Computed values

compound  case  functional  remark  result
OH-terminated SiO₂(101) (α-cristobalite, single silanols, 4.9 OH nm⁻²)  etch step (*O)3Si(NH2) + H2O(g) → (*O)3Si(OH) + NH3(g) (H2O replacing NH2), simulation cell of 1.63 nm²  RPBE//r2SCAN+rVV10  r2SCAN+rVV10 missed its lab check on barriers  activation barrier (from the adsorbed state) 1.53 eV; transition-state energy (relative to the separated reactants) 1.11 eV; reverse barrier (from the adsorbed products) 1.49 eV
dimer-reconstructed Si(100)-(2×1) surface with each dimer atom capped by one H  etch step (*Si)2SiF2 + HF(g) + HF(g) → (*Si)SiF3 + *SiH + HF(g) (HF breaking the Si-Si back bond, with a second HF as the proton's relay; once the site has reacted with 1 HF), surface area of 1.18 nm² per cell  ωB97M-V//r2SCAN+rVV10  r2SCAN+rVV10 missed its lab check on barriers; other bonds change too  activation barrier (from the adsorbed state) 1.89 eV; transition-state energy (relative to the separated reactants) 1.24 eV; reverse barrier (from the adsorbed products) 2.79 eV
clean Si(001)-2×1  reaction GeCl2(g) → GeCl2* (addition to dangling bonds; the Ge atom bridges the two sites) at neighbouring atoms of two dimers in one row (bare Ge and bare Ge), 2.36 nm² cell  r2SCAN+rVV10  this method missed its lab check on barriers; a state with two lone dangling bonds may have a lower, spin-polarized form; no saddle was found  activation barrier (from the start of the path) 0.00 eV